DFT results

formula & symmetry & system & functional & remark & result \\
\hline
BiPtSbO6 & P-31c, No. 163 & at 600 K & r2SCAN & - & cubic anharmonic force as a percentage of the harmonic force at classical thermal displacements 19; 100 × τ_4ph⁻¹/τ_total⁻¹ for heat-carrying modes 13; percentage of κ_lat carried by phonon coherences 12 \\
CaYO(BO3) & Pnma & - & r2SCAN & - & mean on-site force constant Φ_ii of Ca 139 N/m; mean on-site force constant Φ_ii of Y 265 N/m; mean on-site force constant Φ_ii of B 598 N/m; mean on-site force constant Φ_ii of O 269 N/m \\
Ga3AlO6 & R-3, No. 148 & - & r2SCAN & - & one-dimensional √⟨u²⟩ for O at 0 K 4.9 pm; one-dimensional √⟨u²⟩ for O at 300 K 6.2 pm; one-dimensional √⟨u²⟩ for Al at 0 K 4.2 pm; one-dimensional √⟨u²⟩ for Al at 300 K 5.8 pm; one-dimensional √⟨u²⟩ for Ga at 0 K 3.5 pm; one-dimensional √⟨u²⟩ for Ga at 300 K 5.7 pm \\
Al(SO4)(OH) & C2/c & - & r2SCAN & - & position of the strongest Raman peak 1085 cm^-1; percentage contribution of the strongest mode to the total integrated Raman intensity 29; Raman scattering efficiency S of the strongest mode 52 ×10⁻⁹ per cm per sr; total Raman scattering efficiency 180 ×10⁻⁹ per cm per sr; average ion-clamped dielectric constant 2.59 \\
SrB4S7 & Pmn2_1, No. 31 & - & r2SCAN & signs depend on the cell's orientation & SHG tensor component d33 -17.1 pm/V; SHG tensor component d31 7.15 pm/V; SHG tensor component d32 4.35 pm/V \\
BeGeAsP & I2_12_12_1, No. 24 & p-type carriers & HSE06 with spin–orbit coupling & - & highest power factor normalised by the relaxation time at 300 K with a Seebeck coefficient of magnitude no less than 100 microvolts per K 7.8 ×10¹⁰ W/(m K² s); highest power factor normalised by the relaxation time at 600 K with a Seebeck coefficient of magnitude no less than 100 microvolts per K 32 ×10¹⁰ W/(m K² s) \\
Ag2CuPTe4 & I-4, No. 82 & at 300 K & r²SCAN+rVV10 & - & heat-carrier mean free path (median) 4.4 nm; v_median of heat-carrying phonons 1.4 km/s; median relaxation time τ of the heat carriers 3.5 ps \\
ZnC2O4·2H2O & C2/c & - & r²SCAN+rVV10 & - & average vibrational frequency of the zinc atoms 169 cm^-1; average vibrational frequency of the hydrogen atoms 1703 cm^-1; average vibrational frequency of the carbon atoms 968 cm^-1; average vibrational frequency of the oxygen atoms 486 cm^-1 \\
Ge2SeS3 & Cm, No. 8 & - & HSE06 & - & high-frequency dielectric constant 4.57; refractive index 2.14; birefringence δ 0.508; sub-bandgap reflectance 0.131; clamped-ion polarisability 20.8 Å³ per formula unit \\
YSbF8 & P2_1/m, No. 11 & at 300 K & r2SCAN & - & heat-carrier mean free path (median) 8.8 nm; v_median of heat-carrying phonons 2.1 km/s; median relaxation time τ of the heat carriers 4.0 ps \\
CuMg2GaSe4 & I-42m, No. 121 & p-type carriers & r²SCAN with spin–orbit coupling & - & thermopower at 900 K for a doping level of 1e+18 cm⁻³ 820 μV K⁻¹; thermopower at 900 K for a doping level of 1e+19 cm⁻³ 627 μV K⁻¹; thermopower at 900 K for a doping level of 1e+20 cm⁻³ 430 μV K⁻¹; thermopower at 900 K for a doping level of 1e+21 cm⁻³ 238 μV K⁻¹ \\
SrAu2O2 & I4_1/amd, No. 141 & - & r2SCAN & - & shortest Au–O distance 2.04 Å; shortest Sr–O distance 2.44 Å \\
BaAsF5 & Pbcm, No. 57 & - & r2SCAN & - & specific heat at constant volume at 298 K 0.501 J g⁻¹ K⁻¹ \\
In7GaP8 & F-43m, No. 216 & - & r²SCAN and r²SCAN+rVV10 & signs depend on the cell's orientation & r41^ion -0.76 pm/V \\
Ag2CdSiSe2S2 & Fmm2, No. 42 & - & r2SCAN & - & formation energy -0.49 eV per atom \\
Ca2TeO5 & C2/c, No. 15 & electrons as charge carriers & r²SCAN with spin–orbit coupling & - & thermopower at 300 K for a doping level of 1e+18 cm⁻³ -419 μV K⁻¹; thermopower at 300 K for a doping level of 1e+19 cm⁻³ -227 μV K⁻¹; thermopower at 300 K for a doping level of 1e+20 cm⁻³ -77 μV K⁻¹; thermopower at 300 K for a doping level of 1e+21 cm⁻³ -20 μV K⁻¹ \\
anti-CdI2-type Ti2O & P-3m1 & - & r2SCAN & - & EPC constant λ 0.24; partial λ of the lowest three phonon branches relative to λ_tot 31 %; superconducting critical temperature T_c 0.00 K; anisotropic T_c 0.00 K; electronic specific heat coefficient γ including electron-phonon enhancement 2.7 mJ/(K² mol of formula units); electronic density of states N(E_F) for both spin directions 0.31 per eV per atom \\
monoclinic HfO2 & P21/c & Hf 4f core level, reference: hafnium, in space group 194 & r2SCAN & - & binding energy E_B (E_VBM = 0) 14.33 eV; chemical shift of the core level 0.13 eV; core-level shift excluding final-state screening -1.83 eV; final-state contribution to the CLS 1.95 eV \\
Ti3N & P6_322, No. 182 & - & r2SCAN & - & relative increase in electrical resistivity with temperature at 300 K 0.39 % per K; specific electrical resistance at 77 K 10 μΩ cm; lowest 8 nm nanowire resistivity among the three axes at 300 K 65 μΩ cm; current-weighted electron mean free path at 300 K 4.6 nm; τ_Drude (300 K) 16 fs; κ_e (Wiedemann–Franz, 300 K) 8.5 W/(m K) \\
monoclinic GaTe & C2/m & - & r²SCAN with spin–orbit coupling & - & undoped thermopower at 600 K with ∇T along the direction of best electrical conduction -708 μV K⁻¹; undoped thermopower at 900 K with ∇T along the direction of best electrical conduction -435 μV K⁻¹; S (undoped, second-best conducting axis, 600 K) 310 μV K⁻¹; S (undoped, second-best conducting axis, 900 K) 260 μV K⁻¹; undoped Seebeck coefficient along the third-best conducting direction at 600 K -944 μV K⁻¹; undoped Seebeck coefficient along the third-best conducting direction at 900 K -690 μV K⁻¹ \\
BaSrTi2N4 & P4mm & at 600 K & r2SCAN & - & phonon frequency below which 50% of the heat is carried for a grain size of 100 nm 105 cm^-1; phonon frequency below which 90% of the heat is carried for a grain size of 100 nm 532 cm^-1 \\
Mg2TeSe & P3m1, No. 156 & - & r²SCAN and r²SCAN+rVV10 & signs depend on the cell's orientation & clamped-ion electro-optic coefficient r33 0.74 pm/V; clamped-ion electro-optic coefficient r13 -0.50 pm/V; clamped-ion electro-optic coefficient r22 0.15 pm/V; clamped-ion electro-optic coefficient r51 -0.49 pm/V \\
WMo2Se2S4 & P3m1, No. 156 & - & r2SCAN & signs depend on the cell's orientation & SHG tensor component d33 -8.07 pm/V; SHG tensor component d31 4.73 pm/V; SHG tensor component d22 -3.69 pm/V \\
BaMg2BiSb & P3m1, No. 156 & - & r²SCAN and r²SCAN+rVV10 & - & high-frequency dielectric constant 9.58; ionic dielectric constant ε_ion 5.51; refractive index 3.09; birefringence δ 0.003; sub-bandgap reflectance 0.262; clamped-ion polarisability 29.1 Å³ per formula unit \\